Calculated properties

optB88-vdW//rev-vdW-DF2 predicts that the reaction W(CH3)2(CH)* → W(CH3)(CH)* + CH3* on W(110) (remark: this method puts whole depositions too far uphill) has a ΔE<sub>r</sub> (each adsorbed species calculated separately) of -0.23 eV. HSE predicts that the vacancy-tungsten pair (V<sub>O</sub>–W<sub>Hf</sub>) in monoclinic HfO<sub>2</sub> [P2<sub>1</sub>/c] (charge -2, spin 1, on the O site with 3 Hf at a mean 2.08 Å, about C1 symmetry, nucleus: O with 2 Hf at 2.03 to 2.14 Å and 1 W at 2.06 Å, 2.06 Å from the atom with the most spin) (remark: the ground state is unsure) has a principal component of A(¹⁷O) with the smallest absolute value of -1.06 MHz, a ¹⁷O A-tensor eigenvalue of intermediate magnitude of -4.79 MHz, a ¹⁷O HFC principal value A<sub>ii</sub> (greatest in magnitude) of 6.74 MHz and a core correction A<sub>1c</sub> to the ¹⁷O Fermi-contact hyperfine coupling of 3.38 MHz. r²SCAN predicts that an O atom (bonded to 3 In and 1 Ga; 3.22 Å from the defect) at an O vacancy (charge +2; the missing O was bonded to 4 In; nearest metals In at 2.2 Å, In at 2.5 Å, In at 2.5 Å, In at 2.6 Å and In at 3.1 Å) in amorphous In-Ga-Zn-O (In:Ga:Zn = 4:1:1) (remark: not checked against measurements; a learned potential made the glass; without the cell's charged background, about 0.2 eV higher per unit of positive charge; with the core hole its sign may differ) has an O 1s binding energy shift without final-state effects, relative to the O average in the defect-free film of 0.55 eV and an initial-state O 1s core-level shift (CLS) from the same atom's binding energy in the pristine structure of 0.15 eV. r2SCAN + T-matrix and Boltzmann transport gives molybdenum substituting for zinc in wurtzite ZnO (1 × 10²⁰ cm⁻³ defects in the +3 charge state, 1 unpaired electron each, excluding scattering by free carriers) (remark: this method missed its lab check on dopants that give free carriers; leaves out scattering by the defect's spin or reorientation) an avg. phonon-defect scattering rate (ΔM only, f = 1.5 THz) of 0.26 ns⁻¹, an avg. phonon-defect scattering rate (ΔM only, f = 2 THz) of 1.2 ns⁻¹, an avg. phonon-defect scattering rate (ΔM only, f = 3 THz) of 11 ns⁻¹ and an avg. phonon-defect scattering rate (ΔM only, f = 4 THz) of 9.2 ns⁻¹. PBEsol ΔSCF on r2SCAN+rVV10 geometries predicts that a C atom (bonded to H, 2 C and Zr; one of 5 alike) of intact adsorbed ZrCp(NMe2)3 on bare Ge(100), with buckled dimers (p(2×2)) (coverage 0.78 per nm²) (remark: its lab check passed, but had no case like this; less sure, as electrons probably drifted into a level that the hole pulls down) has a C 1s core ionization energy (relative to the vacuum level of the surface with no adsorbate, calibrated using one experimental peak) of 290.80 eV. r2SCAN+rVV10 on rev-vdW-DF2 geometries gives an ordered monolayer of the alcohol C18H38O (R-OH → RO* + ½ H2, R = octadecyl) on bare (110) surface of NiAl (4.33 molecules per square nanometre, with 1 in the computational cell) (remark: this kind of calculation missed its lab check; such changes were mostly too negative) a Φ<sub>coated</sub> − Φ<sub>uncoated</sub> of -2.02 eV. HSE predicts that Fe on Ga's site next to a vacancy of Ga in wurtzite GaN [P63mc] (in its lowest form at each charge) (remark: the spin is unsure; not checked against measurements) has a P<sub>min</sub> (q = 0), lowest principal value of the elastic dipole tensor P<sub>ij</sub> (P > 0 for expansion) of 3.5 eV, a median of the three elastic dipole tensor eigenvalues for the defect with charge 0 (positive when the crystal tends to expand) of 4.6 eV and a largest eigenvalue of the defect force-dipole tensor at charge 0 (positive when the defect expands the lattice) of 5.4 eV. r2SCAN+rVV10 on rev-vdW-DF2 geometries gives an ordered monolayer of the silanetriol C8H20O3Si (O-H* + R-Si(OH)3 → O-Si(OH)2R* + H2O, R = octyl) on α-quartz SiO2(10-10) with 7.6 vicinal silanols per nm² (3.82 molecules per square nanometre, with 1 in the computational cell) (remark: this kind of calculation missed its lab check; such changes were mostly too negative; the silanes aren't cross-linked) a work function shift ΔΦ on coating (vacuum-level step, excluding band bending) of -0.33 eV. harmonic transition-state theory on r2SCAN+rVV10//rev-vdW-DF2 gives the reaction Al(C<sub>2</sub>H<sub>5</sub>)<sub>3</sub>* → Al(C<sub>2</sub>H<sub>5</sub>)<sub>2</sub>* + C<sub>2</sub>H<sub>5</sub>* on the Al/Ir termination of IrAl(110) precovered by Cl at 6.8 per nm² (A = 1.02 nm²) (remark: the same calculation in rev-vdW-DF2 missed its lab check on clean surfaces' barriers; an adsorbed state may be short-lived; it may split as it lands; the saddle is mainly another motion than the bond's breaking; may be too fast, as any rise to the separated fragments isn't counted) a lg(k<sub>fwd</sub>/s⁻¹) at 200 °C of 8.2, a lg(k<sub>fwd</sub>/s⁻¹) at 300 °C of 8.9 and a lg(k<sub>fwd</sub>/s⁻¹) at 400 °C of 9.4. r2SCAN ΔSCF on r2SCAN+rVV10 geometries predicts that a Cl atom (in Cl2Si; bonded to Si; one of 2 alike) of reacted SiCl4 (split into Cl2Si (on N) and 2 × Cl (on Si)) on adsorbate-free β-Si<sub>3</sub>N<sub>4</sub>(10-10) (coverage = 0.76/nm2) (remark: not checked against measurements; other products may be lower) has a ΔBE(Cl 2p3/2) vs. Cl bonded to Si in SiCl<sub>4</sub>(g) of -1.01 eV, an initial-state term of ΔE<sub>B</sub>(Cl 2p3/2) relative to Cl attached to Si in SiCl<sub>4</sub> gas of 0.22 eV and a core-hole screening part of the Cl 2p3/2 CLS relative to Cl bonded to Si in an isolated SiCl<sub>4</sub> molecule of -1.23 eV. harmonic transition-state theory on optB88-vdW//rev-vdW-DF2 predicts that the reaction RhCl(CO)2* → Rh(CO)2* + Cl* on Si-terminated MnP-type RhSi(011) (axes b < a < c) precovered with 7.6 Cl per nm² (A = 1.58 nm²) (remark: the same calculation in rev-vdW-DF2 missed its lab check on clean surfaces' barriers; the layer rearranges into a higher form than its reference, and a lower one may exist; an adsorbed state may be short-lived; may be too fast, as any rise to the separated fragments isn't counted) has a lg(k<sub>fwd</sub>/s⁻¹) at 200 °C of 12.5, a lg(k<sub>fwd</sub>/s⁻¹) at 300 °C of 12.6 and a lg(k<sub>fwd</sub>/s⁻¹) at 400 °C of 12.7. r2SCAN+rVV10 predicts that a slab model of the monoclinic Hf<sub>0.5</sub>Zr<sub>0.5</sub>O<sub>2</sub> (110) surface (P21/c, free-standing, 8 cation layers) (Hf/Zr in alternate layers, double-sided adsorption, 3 HF per side, cell area 38 Å²) (remark: not checked against measurements; sensitive to the arrangement of H) has an average bond length of 3-fold cation-coordinated OH at the termination with the lower vacuum level of 2.27 Å, an average Bader charge q(OH) at sites with 3 nearest-neighbour cations on the face of lower vacuum level of -0.68 e, a ⟨d(H<sub>2</sub>O–cation)⟩ for H<sub>2</sub>O bound to 1 cation (lower-vacuum-level surface) of 2.20 Å and an average Bader charge q(H<sub>2</sub>O) at sites with 1 nearest-neighbour cation on the face of lower vacuum level of 0.06 e. PBEsol ΔSCF on r2SCAN+rVV10 geometries predicts that a surface Ir atom (bonded to O and 9 Ir, and to Co of the adsorbate; 1.1 Å below the adsorbate-free surface's top heavy atom) beside intact adsorbed Co(CO)3(NO) on Ir(111), with a quarter layer of O in fcc hollows (2×2) (coverage 0.98 per nm²) (remark: its lab check passed, but had no case like this; partly dissociated, with a bond stretched by over 18%; at best metastable, as a reacted form is lower) has a BE(Ir 4f7/2) relative to the Fermi edge with single-line experimental calibration of 60.77 eV and an Ir 4f7/2 core-level shift with respect to the substrate line of -0.04 eV. ωB97X-D3(BJ) predicts that HfF<sub>3</sub>I + HI → HfF<sub>2</sub>I<sub>2</sub> + HF (gas-phase protonolysis) has an entropy of reaction at 298 K and 1 bar of -4.4 J/(mol K) and a change in zero-point energy on reaction of 6.8 kJ mol⁻¹. LAK on r2SCAN geometries gives an In atom (bonded to 7 O; 3.96 Å from the defect) at interstitial H (charge +1; as a hydroxyl; nearest metals In at 2.3 Å, In at 2.5 Å, In at 2.6 Å, Zn at 2.7 Å and In at 2.8 Å) in amorphous In-Ga-Zn-O (In:Ga:Zn = 3:2:1) (remark: such values missed their lab check, which had only other elements; a learned potential made the glass) a ¹¹⁵In quadrupole coupling C_Q (eQV_zz/h) of 158 MHz. rev-vdW-DF2 gives the H adatom defect in free-standing monolayer WSi<sub>2</sub>N<sub>4</sub> (remark: one charge is never the lowest in HSE06 (negative U); such values missed their lab check) a trap level E<sub>t</sub> − E<sub>v</sub> (+/0) of 0.84 eV, a trap depth E<sub>c</sub> − E<sub>t</sub> (+/0) of 1.24 eV, a vacuum-aligned ε(+1/0) of -4.51 eV, a trap level E<sub>t</sub> − E<sub>v</sub> (0/-) of 0.61 eV, a trap depth E<sub>c</sub> − E<sub>t</sub> (0/-) of 1.47 eV and a vacuum-aligned ε(0/-1) of -4.74 eV.